Relaxed structures from a DFT study of CHOH adsorbed on Ru(0001) precovered with 0.6 cymene per nm²

They can include metastable forms and reference structures, such as a clean host or a free molecule. Learned potentials proposed many of the starting structures, and made any amorphous part.

A slab (C11H16ORu100), relaxed in rev-vdW-DF2 with the first 50 atoms held:
128
Lattice="13.5531 0 0 -6.7765 11.7373 0 0 0 25" pbc="T T F"
Ru 0 1.565 6
Ru 2.711 1.565 6
Ru 5.421 1.565 6
Ru 8.132 1.565 6
Ru 10.842 1.565 6
Ru -1.355 3.912 6
Ru 1.355 3.912 6
Ru 4.066 3.912 6
Ru 6.777 3.912 6
Ru 9.487 3.912 6
Ru -2.711 6.26 6
Ru 0 6.26 6
Ru 2.711 6.26 6
Ru 5.421 6.26 6
Ru 8.132 6.26 6
Ru -4.066 8.607 6
Ru -1.355 8.607 6
Ru 1.355 8.607 6
Ru 4.066 8.607 6
Ru 6.776 8.607 6
Ru -5.421 10.955 6
Ru -2.711 10.955 6
Ru 0 10.955 6
Ru 2.711 10.955 6
Ru 5.421 10.955 6
Ru 1.355 0.782 8.138
Ru 4.066 0.782 8.138
Ru 6.777 0.782 8.138
Ru 9.487 0.782 8.138
Ru 12.198 0.782 8.138
Ru 0 3.13 8.138
Ru 2.711 3.13 8.138
Ru 5.421 3.13 8.138
Ru 8.132 3.13 8.138
Ru 10.843 3.13 8.138
Ru -1.355 5.477 8.138
Ru 1.355 5.477 8.138
Ru 4.066 5.477 8.138
Ru 6.777 5.477 8.138
Ru 9.487 5.477 8.138
Ru -2.711 7.825 8.138
Ru 0 7.825 8.138
Ru 2.711 7.825 8.138
Ru 5.421 7.825 8.138
Ru 8.132 7.825 8.138
Ru -4.066 10.172 8.138
Ru -1.355 10.172 8.138
Ru 1.355 10.172 8.138
Ru 4.066 10.172 8.138
Ru 6.777 10.172 8.138
Ru 6.773 8.607 10.248
Ru -0.011 1.573 10.271
Ru 2.71 1.565 10.271
Ru 5.418 1.567 10.274
Ru 8.132 1.565 10.273
Ru 10.846 1.57 10.276
Ru -1.35 3.916 10.255
Ru 1.349 3.911 10.277
Ru 4.066 3.912 10.274
Ru 6.769 3.913 10.281
Ru 9.492 3.916 10.282
Ru -0.003 6.247 10.279
Ru -2.712 6.252 10.268
Ru 2.712 6.266 10.265
Ru 5.424 6.26 10.276
Ru 8.123 6.266 10.272
Ru -4.068 8.616 10.272
Ru -1.356 8.603 10.272
Ru 1.357 8.609 10.271
Ru 4.065 8.605 10.281
Ru -5.416 10.949 10.274
Ru -2.711 10.955 10.285
Ru -0.002 10.951 10.276
Ru 2.703 10.952 10.28
Ru 5.424 10.951 10.276
Ru 1.36 0.825 12.331
Ru 4.057 0.781 12.339
Ru 6.769 0.776 12.336
Ru 9.478 0.787 12.348
Ru 12.213 0.778 12.327
Ru 2.706 3.127 12.342
Ru 5.414 3.135 12.339
Ru 4.033 5.447 12.332
Ru 1.394 5.497 12.34
Ru 9.473 5.485 12.326
Ru -2.666 7.807 12.328
Ru 0.001 7.817 12.341
Ru 2.668 7.801 12.329
Ru -1.354 10.161 12.338
Ru 1.327 10.169 12.337
Ru 0.055 3.098 12.42
Ru 8.122 3.143 12.355
Ru 10.806 3.108 12.442
Ru 6.78 5.426 12.351
Ru -1.356 5.532 12.413
Ru 5.391 7.802 12.367
Ru 8.173 7.81 12.397
Ru -4.023 10.193 12.354
Ru 4.027 10.197 12.363
Ru 6.786 10.21 12.365
H 9.482 2.342 13.493
C -1.357 3.897 13.645
H 3.626 10.417 14.185
C 6.79 7.159 14.413
C 8.076 9.238 14.414
C 8.082 7.798 14.54
C 5.552 7.902 14.528
C 6.852 10.012 14.527
C 5.577 9.345 14.599
H 6.74 6.091 14.686
H -4.548 9.762 14.695
H 4.695 7.366 14.935
H 6.949 11.017 14.937
H 11.973 0.398 15.044
O -1.337 3.935 15.001
H 9.249 6.032 15.018
H -3.381 7.557 15.057
C 4.343 10.106 15.055
H -0.469 4.286 15.29
C 9.193 7.103 15.284
H 2.977 8.412 15.359
C 4.644 11.454 15.714
C 3.386 9.27 15.914
H 10.478 0.221 15.967
H 2.533 9.891 16.219
H 9.025 7.172 16.375
H 5.229 11.317 16.638
H 3.895 8.902 16.819

A slab (C11H16ORu100), relaxed in rev-vdW-DF2 with the first 50 atoms held:
128
Lattice="13.5531 0 0 -6.7765 11.7373 0 0 0 25" pbc="T T F"
Ru 0 1.565 6
Ru 2.711 1.565 6
Ru 5.421 1.565 6
Ru 8.132 1.565 6
Ru 10.842 1.565 6
Ru -1.355 3.912 6
Ru 1.355 3.912 6
Ru 4.066 3.912 6
Ru 6.777 3.912 6
Ru 9.487 3.912 6
Ru -2.711 6.26 6
Ru 0 6.26 6
Ru 2.711 6.26 6
Ru 5.421 6.26 6
Ru 8.132 6.26 6
Ru -4.066 8.607 6
Ru -1.355 8.607 6
Ru 1.355 8.607 6
Ru 4.066 8.607 6
Ru 6.776 8.607 6
Ru -5.421 10.955 6
Ru -2.711 10.955 6
Ru 0 10.955 6
Ru 2.711 10.955 6
Ru 5.421 10.955 6
Ru 1.355 0.782 8.138
Ru 4.066 0.782 8.138
Ru 6.777 0.782 8.138
Ru 9.487 0.782 8.138
Ru 12.198 0.782 8.138
Ru 0 3.13 8.138
Ru 2.711 3.13 8.138
Ru 5.421 3.13 8.138
Ru 8.132 3.13 8.138
Ru 10.843 3.13 8.138
Ru -1.355 5.477 8.138
Ru 1.355 5.477 8.138
Ru 4.066 5.477 8.138
Ru 6.777 5.477 8.138
Ru 9.487 5.477 8.138
Ru -2.711 7.825 8.138
Ru 0 7.825 8.138
Ru 2.711 7.825 8.138
Ru 5.421 7.825 8.138
Ru 8.132 7.825 8.138
Ru -4.066 10.172 8.138
Ru -1.355 10.172 8.138
Ru 1.355 10.172 8.138
Ru 4.066 10.172 8.138
Ru 6.777 10.172 8.138
Ru 6.773 8.607 10.248
Ru -0.011 1.573 10.271
Ru 2.71 1.565 10.271
Ru 5.417 1.567 10.274
Ru 8.132 1.565 10.273
Ru 10.846 1.57 10.276
Ru -1.35 3.916 10.254
Ru 1.349 3.912 10.277
Ru 4.067 3.912 10.274
Ru 6.769 3.913 10.28
Ru 9.492 3.916 10.282
Ru -0.003 6.247 10.279
Ru -2.712 6.252 10.267
Ru 2.713 6.266 10.266
Ru 5.425 6.26 10.276
Ru 8.123 6.266 10.272
Ru -4.067 8.616 10.272
Ru -1.355 8.603 10.271
Ru 1.357 8.609 10.272
Ru 4.065 8.606 10.282
Ru -5.416 10.949 10.274
Ru -2.711 10.955 10.285
Ru -0.002 10.951 10.276
Ru 2.704 10.952 10.281
Ru 5.425 10.951 10.275
Ru 1.361 0.824 12.33
Ru 4.058 0.781 12.338
Ru 6.769 0.776 12.335
Ru 9.478 0.787 12.348
Ru 12.213 0.778 12.327
Ru 2.707 3.127 12.343
Ru 5.414 3.136 12.339
Ru 4.034 5.448 12.332
Ru 1.395 5.497 12.34
Ru 9.473 5.485 12.326
Ru -2.664 7.806 12.327
Ru 0.002 7.817 12.342
Ru 2.67 7.802 12.33
Ru -1.353 10.161 12.338
Ru 1.329 10.168 12.337
Ru 0.055 3.098 12.42
Ru 8.123 3.143 12.355
Ru 10.806 3.109 12.441
Ru 6.78 5.427 12.351
Ru -1.356 5.532 12.412
Ru 5.393 7.803 12.367
Ru 8.176 7.809 12.4
Ru -4.022 10.191 12.355
Ru 4.027 10.198 12.361
Ru 6.787 10.21 12.365
H 9.483 2.343 13.493
C -1.359 3.899 13.645
H 3.645 10.399 14.195
C 6.8 7.158 14.413
C 8.104 9.225 14.414
C 8.098 7.786 14.543
C 5.567 7.911 14.526
C 6.886 10.009 14.529
C 5.606 9.354 14.601
H 6.741 6.09 14.685
H -4.515 9.742 14.694
H 4.707 7.383 14.937
H 6.993 11.013 14.938
H 12.021 0.411 14.986
O -1.34 3.936 15.001
H 9.256 6.01 15.008
H -3.366 7.529 15.057
C 4.379 10.125 15.06
H -0.473 4.291 15.291
C 9.205 7.08 15.281
H 3.023 8.437 15.436
C 4.688 11.49 15.677
H 10.525 0.271 15.915
C 3.445 9.307 15.961
H 2.6 9.935 16.274
H 9.039 7.142 16.373
H 5.273 11.379 16.604
H 3.978 8.96 16.861

A slab (C11H16ORu100), relaxed in rev-vdW-DF2 with the first 50 atoms held:
128
Lattice="13.5531 0 0 -6.7765 11.7373 0 0 0 25" pbc="T T F"
Ru 0 1.565 6
Ru 2.711 1.565 6
Ru 5.421 1.565 6
Ru 8.132 1.565 6
Ru 10.842 1.565 6
Ru -1.355 3.912 6
Ru 1.355 3.912 6
Ru 4.066 3.912 6
Ru 6.777 3.912 6
Ru 9.487 3.912 6
Ru -2.711 6.26 6
Ru 0 6.26 6
Ru 2.711 6.26 6
Ru 5.421 6.26 6
Ru 8.132 6.26 6
Ru -4.066 8.607 6
Ru -1.355 8.607 6
Ru 1.355 8.607 6
Ru 4.066 8.607 6
Ru 6.776 8.607 6
Ru -5.421 10.955 6
Ru -2.711 10.955 6
Ru 0 10.955 6
Ru 2.711 10.955 6
Ru 5.421 10.955 6
Ru 1.355 0.782 8.138
Ru 4.066 0.782 8.138
Ru 6.777 0.782 8.138
Ru 9.487 0.782 8.138
Ru 12.198 0.782 8.138
Ru 0 3.13 8.138
Ru 2.711 3.13 8.138
Ru 5.421 3.13 8.138
Ru 8.132 3.13 8.138
Ru 10.843 3.13 8.138
Ru -1.355 5.477 8.138
Ru 1.355 5.477 8.138
Ru 4.066 5.477 8.138
Ru 6.777 5.477 8.138
Ru 9.487 5.477 8.138
Ru -2.711 7.825 8.138
Ru 0 7.825 8.138
Ru 2.711 7.825 8.138
Ru 5.421 7.825 8.138
Ru 8.132 7.825 8.138
Ru -4.066 10.172 8.138
Ru -1.355 10.172 8.138
Ru 1.355 10.172 8.138
Ru 4.066 10.172 8.138
Ru 6.777 10.172 8.138
Ru 4.063 3.915 10.248
Ru -0.001 1.569 10.271
Ru 2.712 1.566 10.275
Ru 5.407 1.572 10.279
Ru 8.131 1.563 10.26
Ru 10.839 1.563 10.257
Ru -1.355 3.915 10.273
Ru 1.353 3.91 10.278
Ru 6.774 3.919 10.275
Ru 9.487 3.909 10.273
Ru -2.711 6.259 10.278
Ru -0.007 6.263 10.285
Ru 2.711 6.262 10.28
Ru 5.424 6.257 10.278
Ru 8.133 6.262 10.286
Ru -4.067 8.609 10.275
Ru -1.354 8.61 10.272
Ru 1.358 8.614 10.253
Ru 4.06 8.606 10.276
Ru 6.78 8.606 10.269
Ru -5.422 10.953 10.278
Ru -2.714 10.956 10.282
Ru 0.008 10.96 10.277
Ru 2.706 10.962 10.265
Ru 5.422 10.957 10.282
Ru 1.32 0.755 12.332
Ru 6.766 0.776 12.317
Ru 12.231 0.798 12.332
Ru -0.044 3.112 12.329
Ru 8.18 3.118 12.328
Ru 10.836 3.115 12.339
Ru -1.379 5.474 12.337
Ru 9.489 5.469 12.34
Ru -2.708 7.825 12.338
Ru 2.717 7.841 12.325
Ru 8.132 7.822 12.343
Ru 0.009 7.867 12.333
Ru 5.437 7.852 12.328
Ru -4.067 10.181 12.34
Ru -1.346 10.17 12.34
Ru 6.793 10.162 12.335
Ru 4.066 0.73 12.357
Ru 9.466 0.808 12.424
Ru 2.678 3.107 12.366
Ru 5.462 3.117 12.403
Ru 1.308 5.507 12.363
Ru 4.067 5.514 12.364
Ru 6.821 5.496 12.352
Ru 1.321 10.175 12.438
Ru 4.095 10.157 12.356
C 2.283 11.229 13.95
H 0.949 5.718 14.207
C 4.123 2.423 14.407
C 5.357 4.532 14.42
C 2.866 3.135 14.531
C 5.396 3.094 14.547
C 4.113 5.276 14.525
O 3.504 10.56 14.454
C 2.855 4.574 14.61
H 4.099 1.352 14.676
H 6.273 5.079 14.7
H 3.238 9.7 14.846
H 1.698 11.561 14.826
H 2.024 2.574 14.934
H 4.187 6.279 14.944
H 6.579 1.349 15.02
H 7.497 2.88 15.041
C 1.604 5.3 15.077
H 0.24 3.581 15.18
C 6.524 2.42 15.283
H 2.44 7.313 15.256
C 0.602 4.406 15.814
C 1.894 6.578 15.869
H -0.279 5 16.096
H 0.946 7.047 16.168
H 6.368 2.494 16.375
H 1.05 3.985 16.728
H 2.481 6.356 16.774

A slab (C11H16ORu100), relaxed in rev-vdW-DF2 with the first 50 atoms held:
128
Lattice="13.5531 0 0 -6.7765 11.7373 0 0 0 25" pbc="T T F"
Ru 0 1.565 6
Ru 2.711 1.565 6
Ru 5.421 1.565 6
Ru 8.132 1.565 6
Ru 10.842 1.565 6
Ru -1.355 3.912 6
Ru 1.355 3.912 6
Ru 4.066 3.912 6
Ru 6.777 3.912 6
Ru 9.487 3.912 6
Ru -2.711 6.26 6
Ru 0 6.26 6
Ru 2.711 6.26 6
Ru 5.421 6.26 6
Ru 8.132 6.26 6
Ru -4.066 8.607 6
Ru -1.355 8.607 6
Ru 1.355 8.607 6
Ru 4.066 8.607 6
Ru 6.776 8.607 6
Ru -5.421 10.955 6
Ru -2.711 10.955 6
Ru 0 10.955 6
Ru 2.711 10.955 6
Ru 5.421 10.955 6
Ru 1.355 0.782 8.138
Ru 4.066 0.782 8.138
Ru 6.777 0.782 8.138
Ru 9.487 0.782 8.138
Ru 12.198 0.782 8.138
Ru 0 3.13 8.138
Ru 2.711 3.13 8.138
Ru 5.421 3.13 8.138
Ru 8.132 3.13 8.138
Ru 10.843 3.13 8.138
Ru -1.355 5.477 8.138
Ru 1.355 5.477 8.138
Ru 4.066 5.477 8.138
Ru 6.777 5.477 8.138
Ru 9.487 5.477 8.138
Ru -2.711 7.825 8.138
Ru 0 7.825 8.138
Ru 2.711 7.825 8.138
Ru 5.421 7.825 8.138
Ru 8.132 7.825 8.138
Ru -4.066 10.172 8.138
Ru -1.355 10.172 8.138
Ru 1.355 10.172 8.138
Ru 4.066 10.172 8.138
Ru 6.777 10.172 8.138
Ru -2.714 10.954 10.25
Ru -0.004 1.572 10.287
Ru 2.713 1.558 10.274
Ru 5.423 1.57 10.276
Ru 8.137 1.568 10.281
Ru 10.848 1.568 10.281
Ru -1.351 3.916 10.252
Ru 1.351 3.915 10.283
Ru 4.074 3.912 10.266
Ru 6.769 3.914 10.27
Ru 9.49 3.915 10.28
Ru 0.002 6.248 10.285
Ru -2.709 6.251 10.288
Ru 2.717 6.263 10.27
Ru 5.42 6.263 10.274
Ru 8.126 6.27 10.277
Ru -4.062 8.615 10.274
Ru -1.358 8.605 10.266
Ru 1.36 8.611 10.265
Ru 4.068 8.605 10.271
Ru 6.774 8.605 10.267
Ru 2.711 10.947 10.271
Ru 5.419 10.95 10.272
Ru -5.416 10.955 10.276
Ru 0.003 10.954 10.276
Ru 12.204 0.731 12.333
Ru 1.317 0.812 12.346
Ru 2.702 3.156 12.334
Ru 5.415 3.176 12.331
Ru 8.129 3.153 12.35
Ru 1.403 5.5 12.342
Ru 4.066 5.469 12.341
Ru 6.781 5.471 12.339
Ru 9.44 5.516 12.336
Ru 0.031 7.792 12.33
Ru 2.707 7.828 12.34
Ru 5.414 7.814 12.334
Ru 8.11 7.791 12.336
Ru 1.39 10.149 12.328
Ru -1.328 10.156 12.348
Ru 4.058 10.176 12.336
Ru 6.738 10.166 12.333
Ru 4.068 0.808 12.376
Ru 6.816 0.798 12.351
Ru 9.509 0.766 12.351
Ru 0.064 3.096 12.418
Ru 10.812 3.113 12.436
Ru -1.352 5.544 12.417
Ru -2.697 7.774 12.354
Ru -4.118 10.155 12.433
H 9.492 2.352 13.482
C -1.355 3.908 13.634
H 7.226 0.668 14.386
C -2.748 9.45 14.364
C 3.838 0.558 14.541
C -1.534 10.243 14.489
H 6.696 10.284 14.529
C -4.131 11.465 14.467
H -2.644 8.377 14.614
C -4.063 10.028 14.579
C -1.648 11.681 14.576
H 1.702 0.218 14.747
H 8.301 8.255 14.768
H -0.654 9.769 14.932
H 3.731 1.565 14.954
O -1.315 3.932 14.989
C 6.311 0.733 15.053
H 6.075 1.794 15.203
H -0.492 4.385 15.269
C -5.1 9.204 15.339
C 7.102 9.888 15.49
H 6.35 9.184 15.871
H 6.698 0.304 15.995
H 7.154 10.748 16.177
H -3.634 8.231 16.659
C -4.558 8.821 16.727
H 8.251 8.223 17.273
H -4.345 9.726 17.319
